First-principles data

RPBE on r²SCAN+rVV10 geometries gives one lead atom on free-standing monolayer 1H-WSe2 with a vacancy of one tungsten and all its six selenium neighbours (remark: the same calculation in r2SCAN+rVV10 missed its lab check; the empty opening is metastable) a binding energy at the most stable site, relative to the free atom (positive = bound) of 5.39 eV and an energy of the lowest-energy site referenced to the adatom on the pristine sheet of -4.97 eV.

RPBE on rescaled r²SCAN geometries gives the Cl-N complex (off-center substitutional Cl at the Ru site, interstitial N) in Ru (P63/mmc, no. 194) (96-site supercell, 4.41 Å apart, sharing 1 host neighbour, Cl beside 4 Ru, N beside 5 Ru) (remark: not checked against measurements; may include binding to the vacancy beside Cl; the interaction reaches far, so further shells and periodic images may matter; may not be converged with the k-mesh) an E_b (positive if bound) of 0.050 eV.

PBEsol on rescaled r²SCAN geometries gives the substitutional-interstitial Ru-N pair (Ru on the Mo site) in Mo (Im-3m) (108-site supercell, pair distance 1.93 Å, no shared host neighbors, N coordinated to 5 Mo) (remark: not checked against measurements; the interaction reaches far, so further shells and periodic images may matter) an E_b (positive if bound) of 0.244 eV.

PBEsol on rescaled r²SCAN geometries predicts that the C_Ni–H_i pair (with C off-center) in NiSi (Pnma) (MnP structure, 96-atom host supercell) (remark: not checked against measurements; may include binding to the vacancy beside C; the interaction reaches far, so further shells and periodic images may matter) has a maximum binding energy among the configurations examined (attraction positive) of 0.869 eV.

PBEsol on rescaled r²SCAN geometries predicts that the Ni-N pair (Ni on Cu's site and interstitial N) in Cu (Fm-3m) (108-site supercell, 4.04 Å apart, sharing 1 host neighbour, N beside 6 Cu) (remark: not checked against measurements) has an E_b (positive if bound) of -0.008 eV.

rev-vdW-DF2 on r²SCAN+rVV10 geometries gives one In atom on free-standing monolayer 1H-MoS2 with O in place of both S atoms of one column (remark: the same calculation in r2SCAN+rVV10 missed its lab check) a binding energy at the most stable site, relative to the free atom (positive = bound) of 1.67 eV, an energy at the top of the pass-through barrier, relative to the atom far from the sheet of 5.09 eV, an energy of the lowest-energy site referenced to the adatom on the pristine sheet of -0.40 eV and a relative energy of the pass-through transition state (zero: adatom on pristine sheet) of 6.36 eV.

r²SCAN+rVV10 gives Al single atom on pristine 1H-phase MoTe2 monolayer, free-standing (remark: this method missed its lab check; at its deepest site the atom has taken the place of one Mo, which it pushed off) a binding energy at the most stable site, relative to the free atom (positive = bound) of 2.01 eV and an energy at the most stable site relative to bulk Al of 1.72 eV.

PBEsol on rescaled r²SCAN geometries predicts that the C-N pair (interstitial C and interstitial N) in RuAl (Pm-3m) (CsCl type structure, 108-site supercell, 2.38 Å apart, sharing 1 host neighbour, C beside 2 Al and 4 Ru, N beside 2 Al and 2 Ru) (remark: not checked against measurements) has an E_b (positive if bound) of -0.858 eV.

HSE06+rVV10 on r²SCAN+rVV10 geometries gives single Nb atom on freestanding 1T-PtSe2 monolayer with two Se vacancies at nearest sites on opposite faces (remark: the same calculation in r2SCAN+rVV10 missed its lab check; may not be converged; a lower state that displaces an atom of the sheet isn't counted) a binding energy at the most stable site, relative to the free atom (positive = bound) of 6.87 eV.

HSE06-D3(BJ) on r²SCAN+rVV10 geometries predicts that one Br atom on free-standing graphene with a divacancy (remark: barely checked against measurements) has an adsorption energy at the most favorable site (isolated-atom reference, positive if exothermic) of 0.94 eV, a deepest-site energy with respect to half a Br2 molecule of 0.21 eV and an energy of the deepest site relative to adsorption on the pristine sheet of -0.36 eV.

RPBE on rescaled r²SCAN geometries gives the Mn-N pair (Mn on Al's site and interstitial N) in Al (Fm-3m) (108-site supercell, 4.33 Å apart, sharing 1 host neighbour, N beside 4 Al) (remark: not checked against measurements; may not be converged with the k-mesh) an E_b (positive if bound) of 0.051 eV.

RPBE-D3(0) on r²SCAN+rVV10 geometries predicts that one F atom on free-standing monolayer 1H-WS2 with two S vacancies, one in each face and as close as they can be (remark: barely checked against measurements) has an adsorption energy at the most favorable site (isolated-atom reference, positive if exothermic) of 3.66 eV, a deepest-site energy with respect to half a F2 molecule of -2.69 eV and an energy of the deepest site relative to adsorption on the pristine sheet of -2.26 eV.

r²SCAN+rVV10 predicts that one Ca adatom on free-standing graphene with an alternating N,O rim-substituted divacancy (4 substituted sites) (remark: this method missed its lab check) has a binding energy at the most stable site, relative to the free atom (positive = bound) of 4.38 eV, an energy at the top of the pass-through barrier, relative to the atom far from the sheet of -2.98 eV, an energy at the most stable site relative to bulk Ca of -2.15 eV, an energy of the penetration transition state referenced to bulk Ca of -0.74 eV, an energy of the lowest-energy site referenced to the adatom on the pristine sheet of -3.19 eV and a relative energy of the pass-through transition state (zero: adatom on pristine sheet) of -1.79 eV.

RPBE on rescaled r²SCAN geometries gives the F-O pair (both atoms off-center substitutionals on Ni sites) in NiAl (Pm-3m) (CsCl type structure, 108-site supercell, 2.40 Å apart, on lattice sites 2.86 Å apart, sharing no host neighbours, F beside 2 Al, O beside 4 Al) (remark: not checked against measurements; may include binding to the vacancies beside the guests; the interaction reaches far, so further shells and periodic images may matter) an E_b (positive if bound) of 0.975 eV.

r²SCAN+rVV10 gives one Cd atom on a free-standing trigonal-prismatic (1H) MoTe2 monolayer missing one Te atom from its upper face (remark: this method missed its lab check) a binding energy at the most stable site, relative to the free atom (positive = bound) of 1.50 eV, an energy at the top of the pass-through barrier, relative to the atom far from the sheet of 1.86 eV, an energy at the most stable site relative to bulk Cd of -0.18 eV, an energy of the penetration transition state referenced to bulk Cd of 3.19 eV, an energy of the lowest-energy site referenced to the adatom on the pristine sheet of -1.26 eV and a relative energy of the pass-through transition state (zero: adatom on pristine sheet) of 2.11 eV.

r²SCAN+rVV10 gives one potassium atom on free-standing monolayer 1H-MoSe2 with a vacancy of one molybdenum and all its six selenium neighbours (remark: this method missed its lab check; the empty opening is metastable) a binding energy at the most stable site, relative to the free atom (positive = bound) of 3.44 eV, an energy at the top of the pass-through barrier, relative to the atom far from the sheet of -2.47 eV, an energy at the most stable site relative to bulk K of -2.52 eV, an energy of the penetration transition state referenced to bulk K of -1.55 eV, an energy of the lowest-energy site referenced to the adatom on the pristine sheet of -1.83 eV and a relative energy of the pass-through transition state (zero: adatom on pristine sheet) of -0.86 eV.